r2SCAN+rVV10 gives Sc6RuTeSe (space group P-6) an average DOS within approximately ±0.4 eV of the Fermi level of 0.901 states/eV per atom. r2SCAN+rVV10 gives Nb9Pd25Ge2 (space group #8) (close pair) an average DOS within approximately ±0.4 eV of the Fermi level of 0.551 states/eV per atom and a pair binding energy (negative = bound) of 1.089 eV. HSE06+D3(BJ) gives Zr3TiSeTe7 (space group P3m1) an average DOS within approximately ±0.4 eV of the Fermi level of 0.265 states/eV per atom. WC predicts that TiGa6 (space group #194) has an average DOS within approximately ±0.4 eV of the Fermi level of 0.378 states/eV per atom.